Compound; Space group; Case; Method; Remark; Result
AlLiO₂; I4̄2d, no. 122; element: Li, temperature: 1200, vacancies: 2; PET-MAD, by classical dynamics; -; "log₁₀ D*(Li) (value or upper bound, 1200 K, 2% Li vacancies, uMLIP MD) -6.17 cm²/s; log₁₀ σ_Li (ionic, 1200 K, 2% of Li sites vacant, universal-potential MD, value or upper limit) -1.38 S/cm"
LiRhSiO4; Imma; element: Li, temperature: 1200, vacancies: 2; PET-MAD, by classical dynamics; perhaps an upper limit; log₁₀ D*(Li) (value or upper bound, 1200 K, 2% Li vacancies, uMLIP MD) -5.55 cm²/s